Computed values

r2SCAN predicts that InAg2SeS2 (space group Cc, no. 9) ((001) in-plane biaxial strain of +2%) has an a of 7.334 Å, a unit cell dimension b of 12.78 Å, a lattice parameter c of 6.992 Å, a crystallographic density Dx of 5.164 g cm⁻³, a nearest-neighbor distance averaged over all atoms of 2.505 Å and a shortest Ag–X distance (X in the first shell) of 2.479 Å.
PBEsol gives CrZn (space group P4/nmm) (spins up-up-down-down) an a of 2.924 Å, a lattice parameter c of 5.843 Å, a crystallographic density Dx of 7.803 g cm⁻³ and a nearest-neighbor distance averaged over all atoms of 2.437 Å.
r2SCAN predicts that CuRu2Ti3 (space group P4/mmm, no. 123) (uniaxial strain ε = +0.8% along [001]) has an a of 3.060 Å, a lattice parameter c of 9.272 Å, a crystallographic density Dx of 7.826 g cm⁻³, a nearest-neighbor distance averaged over all atoms of 2.652 Å, a shortest Ti–X distance (X in the first shell) of 2.645 Å and a longest Ti–X distance (X = first-shell neighbor) of 2.667 Å.
r2SCAN predicts that Zn10Au3PdMg2 (space group Cm, no. 8) has an a of 10.32 Å, a unit cell dimension b of 8.550 Å, a lattice parameter c of 5.981 Å, a crystallographic density Dx of 9.194 g cm⁻³, a nearest-neighbor distance averaged over all atoms of 2.630 Å and an angle β between the conventional lattice vectors a and c of 106.7 degrees.
r2SCAN predicts that KNCO (space group R3m, no. 160) has an a of 4.150 Å, a lattice parameter c of 15.94 Å, a crystallographic density Dx of 1.700 g cm⁻³ and a nearest-neighbor distance averaged over all atoms of 1.595 Å.
PBEsol predicts that Ta3Nb2CrC6 (space group P3m1) has an a of 3.127 Å, a lattice parameter c of 15.00 Å, a crystallographic density Dx of 11.15 g cm⁻³, a nearest-neighbor distance averaged over all atoms of 2.182 Å, a shortest C–X distance (X in the first shell) of 2.103 Å and a longest C–X distance (X = first-shell neighbor) of 2.235 Å.
r2SCAN predicts that CsUO3Br (space group P21/m) (+1% uniaxial strain along [010]) has an a of 7.789 Å, a unit cell dimension b of 4.228 Å, a lattice parameter c of 9.236 Å, a crystallographic density Dx of 5.635 g cm⁻³, a nearest-neighbor distance averaged over all atoms of 2.297 Å and a shortest Br–X distance (X in the first shell) of 3.092 Å.
r2SCAN gives Ni4Ta3 (space group I4/mmm, no. 139) ((110) in-plane biaxial strain of -0.8%) an a of 3.140 Å, a lattice parameter c of 19.23 Å, a crystallographic density Dx of 13.63 g cm⁻³, a nearest-neighbor distance averaged over all atoms of 2.554 Å, a shortest Ta–X distance (X in the first shell) of 2.553 Å and a longest Ta–X distance (X = first-shell neighbor) of 3.140 Å.
r2SCAN predicts that Cu2STe (space group R3m, no. 160) (external pressure of 3 GPa) has an a of 3.705 Å, a lattice parameter c of 60.08 Å, a crystallographic density Dx of 6.000 g cm⁻³, a nearest-neighbor distance averaged over all atoms of 2.296 Å, a shortest S–X distance (X in the first shell) of 2.172 Å and a longest S–X distance (X = first-shell neighbor) of 2.245 Å.
PBEsol gives AlInAsSb (space group Pmmn, no. 59) an a of 5.031 Å, a unit cell dimension b of 5.624 Å, a lattice parameter c of 6.285 Å, a crystallographic density Dx of 6.322 g cm⁻³ and a nearest-neighbor distance averaged over all atoms of 2.820 Å.
r2SCAN gives WVCN (space group P3m1, no. 156) (uniaxial strain ε = +1.6% along [1-100]) an a of 2.983 Å, a lattice parameter c of 10.22 Å, a crystallographic density Dx of 11.09 g cm⁻³, a nearest-neighbor distance averaged over all atoms of 2.088 Å, a shortest V–X distance (X in the first shell) of 2.016 Å and a longest V–X distance (X = first-shell neighbor) of 2.205 Å.
r2SCAN predicts that Ni2TaB4 (space group Immm, no. 71) (external pressure of 4.5 GPa) has an a of 3.014 Å, a unit cell dimension b of 3.163 Å, a lattice parameter c of 12.40 Å, a crystallographic density Dx of 9.598 g cm⁻³, a nearest-neighbor distance averaged over all atoms of 1.928 Å and a shortest B–X distance (X in the first shell) of 1.756 Å.